First-principles data

Calculations on Ca$_{4}$Pd$_{7}$Ge$_{6}$ (space group #229) (element: Pd) with PBEsol, harmonic yield a PBEsol frequency of the lowest zone-center optical mode (imaginary given as negative) of 64 cm⁻¹, an ω$_{max}$(Γ) (PBEsol, no NAC) of 253 cm⁻¹, a PBEsol-calculated frequency of the lowest-lying cell-doubling phonon (negative for an unstable mode) of 53 cm⁻¹, a PBEsol minimum phonon frequency ω$_{min}$ (negative if imaginary, otherwise set to 0) of 0 cm⁻¹, an ω$_{max}$ (PBEsol phonons) of 253 cm⁻¹ and a PBEsol mean phonon frequency ⟨ω⟩ of 152 cm⁻¹. Calculations on Ba$_{2}$GeSe$_{4}$ (space group #11) with HSE06 yield a calculated smallest valence-to-conduction band separation at the same k-point of 2.35 eV. With HSE06, we obtain for Na$_{2}$(BF$_{4}$)(BH$_{4}$) (space group #5) a calculated E$_{g}$ of 7.87 eV. With r2SCAN, we obtain for LiTl$_{2}$GaF$_{6}$ (space group #166) a ρ of 7.04 g/cm³, an energy relative to competing phases of -10 meV atom⁻¹ and an E$_{coh}$ per atom of 4.01 eV per atom. With r²SCAN+rVV10, from the optical spectrum, we obtain for CaPd$_{2}$CuAs (space group #129) a plasma frequency of the Drude term of 2.74 eV. With HSE06, we obtain for InS (space group Cmc21) a net magnetic moment μ of 0.00 μB/atom. Calculations on BeF2 (space group I-43m) with DD-RSH-CAM yield a calculated E$_{g}$ of 16.50 eV. Calculations on Ag$_{2}$ZrBr$_{6}$ (space group #162) with r²SCAN+rVV10 yield a ρ of 5.24 g/cm³ and an E$_{coh}$ per atom of 3.41 eV per atom. With r²SCAN+rVV10, we obtain for Na$_{7}$Al$_{3}$O$_{8}$ (space group #2) a formation enthalpy of -2.40 eV per atom. Calculations on calcium metasilicate perovskite (space group #140) with r2SCAN yield a calculated E$_{g}$ of 5.01 eV. With r²SCAN+rVV10, we obtain for Cs$_{2}$RbBiCl$_{6}$ (space group #148) a mean atomic volume of 36.3 A^3/atom. Calculations on Sr$_{2}$CdZnO$_{4}$ (space group #11) with a calculation of effective masses (r²SCAN on HSE06's structure, without spin-orbit coupling) yield a ⟨m$_{h}$*⟩ of 2.22 m_e, an electron effective mass for density of states calculations of 0.35 m_e, a lightest principal electron mass of 0.33 m_e, an electron effective mass in the heaviest direction of 0.41 m_e, a splitting between the lowest and next conduction bands at the conduction band minimum of 1.78 eV and a m*$_{DOS}$,h of 5.56 m_e.